gaseous AlI3 by HSE06-D3(BJ)//r²SCAN+rVV10 (remark: only r2SCAN+rVV10 has a lab check's verdict) => ΔE for 2 monomers → dimer, per dimer -1.30 eV
O vacancy with 2 La in place of Hf and Zr beside it near the interface of orthorhombic Hf0.5Zr0.5O2(100) on amorphous SiO2, 0.3 Å beyond interface 1, inside orthorhombic Hf0.5Zr0.5O2 by DFT-r2SCAN (remark: one site in one model; a metastable level in HSE06; the same calculation in HSE06 missed its lab check) => position of the 0/-1 level above the valence-band top of orthorhombic Hf0.5Zr0.5O2 4.04 eV, position of the -1/-2 level above the valence-band top of orthorhombic Hf0.5Zr0.5O2 3.99 eV
gas-phase dissociation BCl3(OMe2) → BCl2(OMe2) + Cl by ωB97M-V//ωB97X-D3(BJ) (remark: not checked against measurements) => dissociation energy at 0 K 5.06 eV
clean (-111)-oriented monoclinic ZrO2 surface, Cl atom (bonded to Mo, and to Zr of the surface; one of 2 alike) of intact adsorbed MoO2Cl2, areal coverage of 0.75 per square nanometer by HSE06 ΔSCF on r²SCAN+rVV10 geometries (remark: its lab check passed, but had no case like this; at best metastable, as a reacted form is lower) => chlorine 2p3/2 ionisation energy referred to the adsorbate-free surface's vacuum level after calibration against a single measured line 203.68 eV
TiSi2 (Fddd), Si monovacancy (V(Si)), a < b < c by DFT-r2SCAN (remark: this method missed its lab check on diffusion in compounds) => defect formation energy (effective), E_f^eff, for the on-stoichiometry crystal at 300 °C 2.46 eV
Mo (110), bare, Mo(CO)6 adsorbed on a full inhibitor layer of pyrrole (bound by pyrrole → C4H4N* + ½ H2; 4.6 per nm²), 1.54 nm² slab cell, gas phase at 10 Pa by transition-state theory on rev-vdW-DF2//r²SCAN+rVV10 (remark: not checked against measurements; with estimated vibrations) => log10 of the equilibrium fractional coverage by the intact molecule at 250 °C, ignoring reactions -8.7
InGaZnO4 (P2/m), Ag-for-Ga substitution (Ag(Ga)), Ga and Zn ordered in rows, charge -2, atom: Zn with 5 O at 1.98 to 2.06 Å, 3.1 Å from the defect by DFT-r2SCAN => ground-state q_Bader(Zn) 1.34 e, Zn Bader charge variation ΔQ with respect to the perfect lattice 0.01 e
Si(001)-2x1 with a chemisorbed Cl layer, band of the symmetric Si-Cl stretch of Cl bonded to Si (mixed with the Ge-Si stretch of Si bonded to three Cl and Ge; skeletal bend at Si bonded to three Cl and Ge; one mode per cell) at the reacting site after the step SiCl2(g) + Cl* → SiCl3* (at a surface Ge atom next to Si), lateral cell size 2.4 nm² by DFT-PBEsol (remark: not checked against measurements; the product may have lower forms; rough, from few k-points) => IIR per cell (in-plane, x + y) 110 km/mol
ionizing electron–GeH3(NH2) collision in the gas phase that yields the GeH3 cation, a neutral NH2 fragment and 2 free electrons by CCSD(T)//ωB97X-D3(BJ) (remark: not checked against measurements) => 0 K thermochemical threshold energy 11.54 eV
N-for-O substitution in amorphous Ga-Zn oxide with 1 Ga to every 5 Zn, site: O, original coordination: 4 Zn (1.89, 1.94, 1.96, 2.19 Å) by DFT-r2SCAN (remark: a learned potential made the glass; not checked against measurements, and a related check on crystals missed; the RPA puts such levels lower in energy; one site in one model) => Ec − ε(+/−) 0.64 eV
the transition state for diffusion of O into the Al/Rh-terminated RhAl(110) surface, the most weakly bound atom of an adsorbed layer of 5.3 O atoms/nm² (4 per cell), with the others left on the surface, between its most stable site up to 2.15 Å deep and that 2.15 to 4.3 Å deep by rev-vdW-DF2 => maximum host displacement Δr_max due to all O atoms in the cell 0.43 angstrom, substrate distortion energy E_dist per cell from all oxygen atoms combined 2.21 eV
amorphous MoO3 with 4.1 OH per nm² (a model of molybdenum's native oxide), reaction Hf(NMe2)4 → Hf(NMe2)3* + NMe2* (Hf(NMe2)4 = tetrakis(dimethylamido)hafnium) at a full inhibitor layer of acetic acid (bound by AcOH + OH* → C2H3O2* + H2O; 4.1 per nm²), less one molecule per cell,, 1.46 nm² cell by r²SCAN+rVV10 (remark: not checked against measurements; a structure isn't fully relaxed; one patch of a glass that a learned potential made; other bonds change too; the reference layer relaxed to a lower form) => ΔE, separated reactants → adsorbed products -1.87 eV
rutile phase of TiO2, (111) epi film, biaxial strain +1%, SG C2/c, ideal rutile axes a ≤ b by DFT (LDA) (remark: not checked against measurements; its symmetry isn't settled; undoped rutile TiO2 comes out much too soft) => P_ionic from formal oxidation states 0.0 μC cm⁻²
bilayer model 2 of a-SiO2 on top of a-InGaZnO4, O atom (bonded to 2 Si at 1.67 to 1.72 Å and 1 In at 2.28 Å; 4.9 Å from the defect's centre; 1.8 Å into the amorphous SiO2 from the interface) at an O vacancy (charge +2; 0.4 Å into the amorphous SiO2 from the interface) in a stack by DFT-HSE06 (remark: one small model of the interface; includes a wider rearrangement of the stack) => O IAO charge (ground state) -0.88 e
β-Si3N4 (P63/m), Mg on Si's site next to interstitial H, charge -1 by DFT-r2SCAN => Q_Si (Bader, single atom at r = 3.7 Å from the defect centre) 3.09 e, Q_Si (Bader, single atom at r = 3.9 Å from the defect centre) 3.09 e
LiNbO3 (R3c), LiNbO3-type, (01-12)[01-1-1] shear, other stress components relaxed by DFT-r2SCAN => change in volume when sheared to 1.4% strain 0.1 %, change in volume when sheared to 3.5% strain 0.2 %, change in volume when sheared to 7% strain 0.5 %, change in volume when sheared to 10.5% strain 0.9 %, change in volume when sheared to 12.2% strain 1.1 %, change in volume when sheared to 14% strain 1.4 %